{"compound": "Y₃MnAl₃SiGe", "space_group": "#174", "system": "alternating spin-up and spin-down (0001) planes", "method": "DFT (PBEsol)", "net magnetization [μB/atom]": 0.00}